{"compound": "NiAl", "space_group": "R-3m, rhombohedral", "system": "(10-10) facet, 4.7 Å slab", "method": "DFT (PBE)", "density of states within about 0.2 eV of the Fermi level [states/eV per atom]": 0.699}
{"compound": "CuO", "space_group": "P4_2/mmc, tetragonal", "system": "(101) facet, 5.1 Å slab", "method": "DFT (PBE)", "density of states within about 0.2 eV of the Fermi level [states/eV per atom]": 0.719}
{"compound": "NiSb2Te4", "space_group": "R-3m", "system": "sheet, 2 layers", "method": "vdW-DF-C09", "density of states within about 0.2 eV of the Fermi level [states/eV per atom]": 0.691}
{"compound": "α-Sn", "space_group": "Fd-3m, cubic", "method": "DFT (PBE)", "remark": "doubtful", "density of states within about 0.2 eV of the Fermi level [states/eV per atom]": 0.048}
{"compound": "L12-ordered Fe3Pt", "system": "(111) facet, 4.2 Å slab", "method": "DFT (PBEsol)", "density of states within about 0.2 eV of the Fermi level [states/eV per atom]": 1.251, "spin polarisation near the Fermi level [%]": -59.82, "largest spin moment on one atom [μB]": 2.795}
{"compound": "TaNbC2", "space_group": "P4/mmm", "system": "(110) surface, 11.1 Å film", "method": "DFT (LDA)", "density of states within about 0.2 eV of the Fermi level [states/eV per atom]": 0.347}
{"compound": "TiNbSi4", "space_group": "Amm2, orthorhombic", "system": "(010) facet, 5.3 Å slab", "method": "DFT (PBEsol)", "density of states within about 0.2 eV of the Fermi level [states/eV per atom]": 0.684}
{"compound": "PdNiSi2", "space_group": "P2_1/m, monoclinic", "method": "DFT (r2SCAN)", "density of states within about 0.2 eV of the Fermi level [states/eV per atom]": 0.289}
{"compound": "TiH2", "system": "(101)-oriented film, with a thickness of about 8 Å", "method": "LDA (VWN)", "density of states within about 0.2 eV of the Fermi level [states/eV per atom]": 0.533}
{"compound": "Ag", "system": "(0001)-oriented film, with a thickness of about 7 Å", "method": "r2SCAN+rVV10", "remark": "doubtful", "density of states within about 0.2 eV of the Fermi level [states/eV per atom]": 0.291}
{"compound": "TiN", "system": "(110) facet, 6.0 Å slab", "method": "DFT (PBE)", "density of states within about 0.2 eV of the Fermi level [states/eV per atom]": 0.552}
{"compound": "PtNi2", "space_group": "Immm, orthorhombic", "system": "(001) facet, 11.6 Å slab", "method": "DFT (r2SCAN)", "density of states within about 0.2 eV of the Fermi level [states/eV per atom]": 1.185, "spin polarisation near the Fermi level [%]": -72.39, "largest spin moment on one atom [μB]": 1.079}
{"compound": "Nb2WCN2", "space_group": "P3m1, trigonal", "system": "(11-20) facet, 7.4 Å slab", "method": "DFT (r2SCAN)", "density of states within about 0.2 eV of the Fermi level [states/eV per atom]": 0.500}
{"compound": "NiGe", "system": "(100)-oriented film, ca. 8 Å thick, outermost germanium exchanged for silicon", "method": "DFT (PBE)", "remark": "doubtful", "density of states within about 0.2 eV of the Fermi level [states/eV per atom]": 0.584}
{"compound": "AgAl3", "space_group": "P2/c", "system": "(010) surface, 11.5 Å film", "method": "DFT (PBE)", "density of states within about 0.2 eV of the Fermi level [states/eV per atom]": 0.379}
{"compound": "ordered Hf0.5Zr0.5MoC2", "space_group": "C2/m, monoclinic", "method": "DFT (PBEsol)", "density of states within about 0.2 eV of the Fermi level [states/eV per atom]": 0.323}
{"compound": "fct PtFe", "system": "(110) facet, 7.6 Å slab", "method": "AM05", "density of states within about 0.2 eV of the Fermi level [states/eV per atom]": 1.129, "spin polarisation near the Fermi level [%]": -55.53, "largest spin moment on one atom [μB]": 3.196}
{"compound": "Sb2Te3", "space_group": "Immm, orthorhombic", "system": "(100) facet, 6.5 Å slab", "method": "DFT (PBEsol)", "remark": "doubtful", "density of states within about 0.2 eV of the Fermi level [states/eV per atom]": 0.432}
{"compound": "PtSTe", "space_group": "P6_3mc, hexagonal", "system": "2D slab, 3-layer-thick film", "method": "DFT (LDA)", "density of states within about 0.2 eV of the Fermi level [states/eV per atom]": 0.599}
{"compound": "AuNiSn", "space_group": "I4/mmm, tetragonal", "system": "(001) facet, 12.5 Å slab", "method": "DFT (PBEsol)", "density of states within about 0.2 eV of the Fermi level [states/eV per atom]": 0.680}
{"compound": "LaPt2GeSi", "space_group": "P4/nmm, tetragonal", "method": "DFT (PBEsol)", "density of states within about 0.2 eV of the Fermi level [states/eV per atom]": 0.552}
{"compound": "CoIr2", "space_group": "C2/c, monoclinic", "system": "(001) facet, 10.8 Å slab", "method": "DFT (PBEsol)", "density of states within about 0.2 eV of the Fermi level [states/eV per atom]": 1.317, "spin polarisation near the Fermi level [%]": -18.32, "largest spin moment on one atom [μB]": 1.450}
{"compound": "NaCu4Sb2", "space_group": "R-3m, rhombohedral", "system": "(11-20) facet, 10.7 Å slab", "method": "DFT (PBE)", "density of states within about 0.2 eV of the Fermi level [states/eV per atom]": 0.396}
{"compound": "K2NiF4-type Ba2RuO4", "space_group": "I4/mmm", "method": "DFT (PBE)", "density of states within about 0.2 eV of the Fermi level [states/eV per atom]": 0.635}